Calculated properties

alpha-quartz GeO2 by r²SCAN → net spin moment 0.00 μB per atom
ilmenite-type MnGeO3 by r2SCAN+U → net spin moment 0.00 μB per atom
rhombohedral gadolinium indium oxide GdIn3O6 (R3, #146) by r²SCAN (remark: the magnetic order is undecided) → net spin moment 0.70 μB per atom
HfNb3Fe4Al16 (P4/mmm) by r²SCAN (remark: the magnetic order is undecided) → net spin moment 0.35 μB per atom